rev-vdW-DF2 run on reaction cyclo[CH2CH2CHCHCH]* → CpH* + H* on Al/Cu-terminated θ-CuAl2(101) finished: carbon-hydrogen distance in the activated complex (bond being broken) = 1.80 Å, magnitude of the TS imaginary frequency with the slab atoms held fixed = 823 cm⁻¹, q_Bader(ads) at the TS = -0.64 e, E_ZPE(TS) − E_ZPE(IS) = -0.19 eV
HSE06 hybrid DFT run on SiO₂-covered 4H-SiC(112̄0), added Si atom (bonded to 2 O at 1.60 to 1.77 Å and 2 C at 1.71 to 1.89 Å; 0.3 Å into the 4H-SiC from the interface) at Si on C's site (charge +2; 0.3 Å into the 4H-SiC from the interface) in a stack (remark: one small model of the interface; includes a wider rearrangement of the stack; atoms move off their sites) finished: q_IAO(Si) in the ground state = 1.37 e
ωB97M-V/SMD//B3LYP-D4 run on first reaction intermediate formed when the HF₂⁻ ion cleaves the Ge-Si bond of Ge(SiH₃)(OH)F-SiH₃ (a model cluster for SiGe) in aqueous solution, 3 further explicit waters, etchant at 1 mol/L, associative path; at this point: adduct finished: bond order (Wiberg) of the Ge–Si linkage to the departing fragment = 0.93, charge of the central Ge in Knizia's intrinsic atomic orbital scheme = 0.92 e, IAO charge on the leaving Si = 0.40 e
r²SCAN+rVV10 run on a shorted capacitor of wurtzite AlN (0001) between IrAl(110) electrodes, 8 cation planes thick, CsCl-type IrAl strained to fit the film, abrupt single-domain model, polarized from bottom to top, with one N vacancy in the outermost layer at the bottom interface, one per 83 Å², neutral cell, planes counted from the interface that the polarization points away from (remark: not checked against measurements; the electrode is strained by up to 5.8%; an electrode reconstructed) finished: out-of-plane polar cation–anion displacement in cation layer 7 = 0.59 Å, out-of-plane polar cation–anion displacement in cation layer 8 = 0.62 Å
LDA + Kubo-Greenwood on PBEsol geometries run on ZrSi₂ (space group Cmcm), randomly distributed substitutional Cl on Si sites, mean over directions with stationary atoms, defect-to-lattice-site ratio 5.9:100, or 9% of the silicon positions finished: ρ_0 = 141 μΩ cm, specific residual resistivity of the defects ρ_0/c = 24 μΩ cm per % of sites
r²SCAN+rVV10//rev-vdW-DF2 run on IrF₆* + B* → IrF₅* + BF* over Ir(211) at an B precoverage of 3.7 per nm², in-plane cell area 1.09 nm² (remark: the same calculation in rev-vdW-DF2 missed its lab check on clean surfaces' barriers; the barrier may be too high, as the path starts above the reactants' lowest state; the clean surface's value is doubtful; it binds differently on the clean surface) finished: coverage-induced shift of the transition-state energy from its clean-surface value, both relative to the gas phase = -0.22 eV
CCSD(T)//ωB97X-D3(BJ) run on gas-phase dissociative ionization e⁻ + tmeda → (CH3)2NCH2CH2 + NMe2⁺ (rearranged) + 2 e⁻, parent molecule: tetramethylethylenediamine finished: thermochemical threshold at 0 K = 9.04 eV
r²SCAN-D4//ωB97X-D3(BJ) run on gas-phase ligand exchange Nb((CH3)3CN)(N(CH3)2)3 + Zn(C2H5)2 → Nb((CH3)3CN)(N(CH3)2)2(C2H5) + Zn(N(CH3)2)(C2H5) (remark: not checked against measurements) finished: enthalpy change of the reaction at 298 K = 61.4 kJ mol⁻¹
RPBE//rev-vdW-DF2 run on the reaction (Cp)* → cyclo[CCHCHCHCH]* + H* on Al-terminated Ni2Al3(10-11) (remark: a much lower path may exist) finished: energy barrier for the surface reaction from the adsorbed initial state = 1.70 eV
r²SCAN on HSE06 geometries run on diamond cubic Si, tellurium-platinum pair (Te_Si–Pt_Si), charge +1, spin 1/2, about Cs symmetry, nucleus: Te with 3 Si at 2.57 Å and 1 Pt at 2.59 Å, part of the defect, 2.59 Å from the atom with the most spin (remark: rough, as it's sensitive to the k-mesh; the isotropic part lacks core polarization; in a test radical the isotropic part was over 25% off the all-electron value) finished: isotropic ¹²⁵Te hyperfine coupling a = 76.3 MHz, anisotropic ¹²⁵Te hyperfine constant b (A∥ = a + 2b) = 7.08 MHz
r2SCAN meta-GGA run on bixbyite In₂O₃ (space group Ia3̄), zinc-tungsten pair (Zn_In–W_In), charge +2, on the In site with 6 O at 2.13 to 2.23 Å, atom: W with 6 O at 1.83 to 2.14 Å, part of the defect finished: W Bader charge q (ground state) = 3.03 e
r²SCAN ΔSCF on r²SCAN+rVV10 geometries run on bare TiN(100), Cl atom (bonded to In, and to Ti of the surface; one of 3 alike) of intact adsorbed InCl3, coverage 0.86 per nm² (remark: its lab check passed, but had no case like this; partly dissociated, with a bond stretched by over 18%) finished: Cl 2p3/2 BE (vs. E_F, one-point calibration to experiment) = 198.49 eV
PBEsol ΔSCF on HSE06 geometries run on amorphous SiO2 on amorphous InGaZnO4 (model 2), O atom (bonded to 2 Si at 1.72 to 1.73 Å and 1 In at 2.19 Å; 4.6 Å from the defect's centre; 0.3 Å into the amorphous SiO2 from the interface) at an O vacancy (charge +2; 2.9 Å into the amorphous SiO2 from the interface) in a stack (remark: atoms' shifts narrowly missed their lab check; one small model of the interface; includes a wider rearrangement of the stack; atoms move off their sites; includes this model's interface dipole; not converged with the cell's size) finished: oxygen 1s binding energy minus its average over the interior of the amorphous InGaZnO₄ lacking the defect = 3.16 eV, oxygen 1s chemical shift excluding final-state screening, referred to the average photoemission line inside the amorphous InGaZnO₄ film without the defect = 2.21 eV
r2SCAN meta-GGA run on amorphous In-Zn oxide (In:Zn = 1:2), O atom (bonded to 1 In and 3 Zn at 1.97 to 2.16 Å), defect-free, quenched sample 3 (remark: such values missed their lab check; a learned potential made the glass) finished: ¹⁷O NMR quadrupolar coupling parameter C_Q = -1.73 MHz, electric field gradient asymmetry parameter = 0.72
r²SCAN on HSE06 geometries run on beta-Si₃N₄, silicon-germanium pair (Si_N–Ge_Si), charge +2, spin 1/2, on the N site with 3 Si at a mean 1.74 Å, about Cs symmetry, nucleus: Si with 4 N at 1.73 to 1.74 Å, 4.81 Å from the atom with the most spin, mean of 2 alike finished: integrated spin magnetization in the atom's Voronoi volume = 0.008 electrons
TASK run on S_O near the interface of monolayer MoS₂ capped with amorphous HfO₂, at a depth of 1.2 Å in amorphous HfO₂ from interface 1, 3-fold coordinated by Hf (remark: one site in one model; the glass itself may hold the carrier; includes a wider rearrangement of the stack; not converged with the cell's size; the same calculation in HSE06 missed its lab check) finished: trap energy above the valence band of 1L MoS₂, +6/+5 transition = 0.13 eV, trap energy above the valence band of 1L MoS₂, +5/+4 transition = 0.23 eV